- free pair of neutral calcium and gold atoms, classical trajectories on the repulsive branch of the lowest potential curve found, at the stated c.m. energy: scalar-relativistic r2SCAN (remark: not checked against measurements) σm at 100 eV 4.39 Å², σm at 300 eV 2.77 Å², σm at 1000 eV 1.54 Å², σm at 3000 eV 0.812 Å²
- free pair of neutral manganese and zirconium atoms, classical trajectories on the repulsive branch of the lowest potential curve found, at the stated c.m. energy: scalar-relativistic PBE0 (remark: not checked against measurements) σm at 100 eV 3.53 Å², σm at 300 eV 2.32 Å², σm at 1000 eV 1.33 Å², σm at 3000 eV 0.685 Å²
- free pair of neutral beryllium and platinum atoms, classical trajectories on the repulsive branch of the lowest potential curve found, at the stated c.m. energy: scalar-relativistic Hartree-Fock (remark: not checked against measurements) σm at 100 eV 2.44 Å², σm at 300 eV 1.38 Å², σm at 1000 eV 0.645 Å², σm at 3000 eV 0.286 Å²
- free pair of neutral hydrogen and strontium atoms, classical trajectories on the repulsive branch of the lowest potential curve found, at the stated c.m. energy: scalar-relativistic MP2 (remark: not checked against measurements; less sure, as one determinant describes the pair poorly) σm at 100 eV 1.12 Å², σm at 300 eV 0.480 Å², σm at 1000 eV 0.156 Å², σm at 3000 eV 0.0493 Å²
- an isolated pair of neutral Ge and Cs atoms, lowest electronic state found, classical scattering by the repulsive part of the potential, by centre-of-mass energy: scalar-relativistic MP2 (remark: not checked against measurements) σm at 100 eV 5.13 Å², σm at 300 eV 3.12 Å²
- free pair of neutral beryllium and xenon atoms, classical trajectories on the repulsive branch of the lowest potential curve found, at the stated c.m. energy: scalar-relativistic ωB97M-V (remark: not checked against measurements) σm at 100 eV 2.92 Å², σm at 300 eV 1.49 Å², σm at 1000 eV 0.640 Å², σm at 3000 eV 0.259 Å²
- free pair of neutral silicon and zirconium atoms, classical trajectories on the repulsive branch of the lowest potential curve found, at the stated c.m. energy: scalar-relativistic CCSD(T) (remark: not checked against measurements) σm at 100 eV 3.88 Å², σm at 300 eV 2.27 Å², σm at 1000 eV 1.08 Å², σm at 3000 eV 0.512 Å²
- an isolated pair of neutral Ge and Sn atoms, lowest electronic state found, classical scattering by the repulsive part of the potential, by centre-of-mass energy: scalar-relativistic MP2 (remark: not checked against measurements) σm at 100 eV 4.47 Å², σm at 300 eV 2.91 Å²